With PBEsol on HSE06+D3(BJ) geometries, we obtain for an S vacancy (charge -1; spin moment 1 μB; 1.5 Å into the monolayer WS2 from the interface; nearest its centre are W at 2.3 Å, W at 2.4 Å and W at 2.5 Å) in a stack of a-HfO2/1L-WS2 heterostructure (remark: atoms' shifts narrowly missed their lab check; one small model of the interface) a defect-induced chemical shift of the sulfur 2p binding energy (initial state, one atom, higher-valued of 2 environments at 3.2 Å from the defect centre) of -0.35 eV, a defect-induced initial-state O 1s core-level shift for one atom 3.3 Å from the defect center of -0.09 eV, a defect-induced initial-state O 1s core-level shift for one atom 3.7 Å from the defect center of -0.08 eV, a defect-induced initial-state W 4f core-level shift for one atom 3.9 Å from the defect center of -0.30 eV, a defect-induced W 4f BE shift without final-state effects (mean of 2 atoms 4.0 Å from the defect center) of -0.29 eV and a defect-induced initial-state Hf 4f core-level shift for one atom 4.0 Å from the defect center of -0.07 eV.